When N substituting for O paired with Ta substituting for Hf (N_O–Ta_Hf) in m-HfO2 (charge +1, spin 1/2, on the O site with 3 Hf at a mean 2.08 Å, about C1 symmetry, nucleus: Hf with 6 O at 2.05 to 2.24 Å and 1 N at 2.16 Å, 2.16 Å from the atom with the most spin) is calculated with DD-PBE0 on HSE06 geometries (remark: this charge is never the stable one), the Voronoi atomic spin population ρ is 0.003 electrons.

When the aqueous conversion of [Ni(C3H4N2)3(H2O)3]²⁺ (octahedral, triplet, ligand bound by 3 ring N, protonated at ring N ×3) to [Ni(C3H4N2)3(H2O)2]²⁺ (square pyramidal, triplet, ligand bound by 3 ring N, protonated at ring N ×3) (balanced by liquid water; ligand, in any protonation state: imidazole) is calculated with PBE0-D3(BJ)/SMD//B3LYP-D4 with no outer waters (remark: not checked against measurements), the standard Gibbs energy difference (products − reactants) at 25 °C is 8.8 kJ mol⁻¹.

When the IrO2/o-Hf0.5Zr0.5O2/IrO2 stack in short circuit ((001)-oriented Pca2_1 film, O-terminated (100) electrodes) (8 cation planes thick, ordered alloy, rutile IrO2 strained to fit the film, abrupt single-domain model, polarization counted from cubic fluorite, with 1/2 N added for each outermost cation at its top interface, polarized away from the top interface) is calculated with PBEsol on r2SCAN+rVV10 geometries (remark: not checked against measurements; an electrode reconstructed; the reference film became distorted at an interface; includes any change in the interface's reconstruction), the ΔE(stoichiometric → N-rich interface), with N taken from N2 at 0 K, uncorrected is 1.89 eV per N added.

We ran r2SCAN+rVV10//rev-vdW-DF2 on NbBr5* → NbBr4* + Br* on Nb-precovered, Si-terminated NbSi2(10-12) (16.9 Nb/nm²) (supercell area of 1.53 nm²) (remark: the same calculation in rev-vdW-DF2 missed its lab check on clean surfaces' barriers; the surface itself rearranges; counts from the reactant's rearranged layer; the layer is metastable; the clean surface was searched harder than the layer; only an estimate, as no saddle converged; the clean surface's value is doubtful; the top lies below the separated reactants or products) and found that its ΔEa,app (covered − clean), with gas-phase reference states is -4.56 eV.

When V_O–H complex near the a-HfO2/a-InGaZnO4 interface (within non-crystalline InGaZnO4, 0.8 Å from interface no. 1) is calculated with HISS (remark: one site in one model; includes a wider rearrangement of the stack; the passivant doesn't stay bonded at the defect; not checked against measurements), the detachment energy of hydrogen as a free atom, with the charge state staying at +1 is 3.72 eV.

We ran HSE06 on r2SCAN geometries on a Zn atom (bonded to 4 O; 2.41 Å from the defect) at interstitial H (charge -1; as a hydroxyl; nearest metals Ga at 2.4 Å, Zn at 2.4 Å, Ga at 2.5 Å, Ga at 2.5 Å and In at 2.8 Å) in amorphous In-Ga-Zn-O (In:Ga:Zn = 1:4:1) (remark: such values missed their lab check; a learned potential made the glass; metals trap two of the electrons, and in HSE06 such forms are almost never as stable as charge +1; the sign means little, as η is near 1) and found that its zinc-67 quadrupolar coupling C_Q is -8.5 MHz.

When Rh interstitial in a-HfAl2O5 (charge state +1, EF at midgap, averaged over the lowest-energy site of each cell) is calculated with HSE06 on r2SCAN geometries (remark: not checked against measurements; a learned potential made the glass; the glass settled further in some cells), the formation energy with μ_Rh set to the energy of an isolated Rh atom is -2.80 eV.

When the exchange reaction Sn(CH3)3Cl(g) + Al(CH3)3(g) → Sn(CH3)4(g) + Al(CH3)2Cl(g) is calculated with transition-state theory with Eckart tunneling on PW6B95-D3(BJ)//ωB97X-D3(BJ) (remark: not checked against measurements), the log10 of the high-pressure-limit rate constant (cm³ molecule⁻¹ s⁻¹) at 100 °C is -16.8, the log10 of the high-pressure-limit rate constant (cm³ molecule⁻¹ s⁻¹) at 200 °C is -16.5, the log10 of the high-pressure-limit rate constant (cm³ molecule⁻¹ s⁻¹) at 300 °C is -16.2 and the log10 of the high-pressure-limit rate constant (cm³ molecule⁻¹ s⁻¹) at 400 °C is -16.0.

We ran ωB97M-V/C-PCM//B3LYP-D4 with no outer waters and a literature proton hydration energy on the acid ionization [TiO(C2H3O2)2(H2O)2](aq) ⇌ H⁺(aq) + [Ti(C2H3O2)2(OH)3]⁻(aq) (ligand, in any protonation state: acetate) (remark: the same calculation in ωB97M-V/SMD missed its lab check) and found that its −log Ka at 25 °C is 2.2.

When a Ti atom (in Br3Ti; bonded to 3 Br, and to 2 O of the surface) of reacted TiBr4 (split into Br3Ti (on Ir and O) and Br (on Ir)) on (2×2) phase of fcc-site O on Ir(111) at 1/4 ML coverage (adsorbed at an areal density of 0.98/nm²) is calculated with RPBE ΔSCF on r2SCAN+rVV10 geometries (remark: not checked against measurements; other products may be lower; less sure for a transition metal in a compound), the XPS chemical shift of Ti 2p3/2 vs. Ti bonded to 4 Br in TiBr4(g) (adsorbate-free surface work function added) is -3.06 eV.

When those unreacted O-H bonds that were held in place (2 per cell) around the step O-H* + HfCl4 → O-HfCl3* + HCl on α-cristobalite SiO2(101) with 2.4 trimethylsilyl-capped oxygen atoms and 2.4 OH groups per nm² (1.6 nm² surface cell) is calculated with finite-field PBEsol (remark: not checked against measurements; one of several forms of this termination; each bond is taken as a local mode), the total IR int. of their str. modes (before step, out-of-plane E-field) is 22 km/mol.

We ran HSE06 ΔSCF on a Si atom (bonded to 3 O at 1.62 to 1.64 Å and 1 Si at 2.37 Å; 1.4 Å from the defect's centre; 3.5 Å into the amorphous SiO2 from the interface at the Ga face (0001) of GaN) at an O vacancy (charge 0; 2.5 Å into the amorphous SiO2 from the interface at the Ga face (0001) of GaN) in a stack of SiO2/GaN system (polar GaN orientations) (remark: atoms' shifts narrowly missed their lab check; one small model of the interface; the frozen core made Si's shifts 12% too large in test molecules) and found that its EB − ⟨EB⟩ for Si 2p (average taken inside the amorphous SiO2 without the defect) is -1.19 eV.

When Sc substituting for Hf paired with interstitial H (Sc_Hf–H_i) in ZrHfO4 (space group No. 7) (polar orthorhombic phase, Hf and Zr in alternate (001) planes, charge +1, spin 1/2, about C1 symmetry, nucleus: O with 2 Hf at 2.02 to 2.23 Å and 1 Zr at 2.17 Å, 2.57 Å from the atom with the most spin) is calculated with DD-PBE0 on HSE06 geometries, the a_iso(¹⁷O) is -15.0 MHz, the anisotropic ¹⁷O hyperfine coupling constant b (A∥ = a + 2b) is -17.3 MHz, the ¹⁷O nuclear quadrupole coupling e²Qq/h is 1.99 MHz and the Voronoi atomic spin population ρ is 0.101 electrons.

We ran r2SCAN+rVV10//rev-vdW-DF2 on decomposition of adsorbed Al(CH3)3 to adsorbed Al(CH3)2 and adsorbed CH3 on Mo(321) with 5.4 preadsorbed Al atoms per nm² (supercell area of 1.11 nm²) (remark: the same calculation in rev-vdW-DF2 missed its lab check on clean surfaces' barriers; the barrier may be too low, as DFT didn't follow the whole path; the clean surface's value is doubtful) and found that its ΔEa,app (covered − clean), with gas-phase reference states is 1.04 eV.

We ran rev-vdW-DF2//r2SCAN+rVV10 on the reaction Si-H* + Ti(NMe2)4 → Si-NMe2* + TiH(NMe2)3 (ligand's swap with surface hydrogen) on Si(100)-2×1 slab with the dangling bond of every dimer atom saturated by one H (cell area 1.18 nm²) (remark: not checked against measurements) and found that its ΔE‡ relative to the adsorbed reactants is 0.90 eV, its saddle-point energy relative to the reactant asymptote is 0.24 eV, its reverse barrier from the adsorbed products is 0.38 eV and its overall Ea (max. rise from any state to a later state, incl. desorption) is 1.10 eV.

We ran r2SCAN meta-GGA on an In atom (bonded to 4 O and 1 H; to 5 O without the defect; 2.07 Å from the defect) at an O vacancy holding two H (charge 0; as two H on metals; the missing O was bonded to 1 In, 1 Ga and 1 Zn; nearest metals Ga at 1.8 Å, Zn at 1.9 Å, In at 2.2 Å, Ga at 3.2 Å and Ga at 3.5 Å) in amorphous In-Ga-Zn-O (In:Ga:Zn = 3:2:1) (remark: not checked against measurements; a learned potential made the glass; with the core hole its sign may differ) and found that its initial-state In 1s binding energy relative to the average for indium in the defect-free film is 0.23 eV and its In 1s binding energy shift without final-state effects, relative to the same atom in the absence of the defect is 0.39 eV.